Within HSE06, Co1 F6 Rb2 Zn1 (Fm3̄m, #225) is found to have a theoretical direct band gap of 5.19 eV.
Within HSE06, Ca1 O14 P4 Sn3 (P2₁/c, #14) is found to have a theoretical direct band gap of 3.09 eV, a theoretical band gap including spin-orbit coupling of 3.06 eV and a theoretical minimum direct band gap with spin-orbit coupling of 3.06 eV.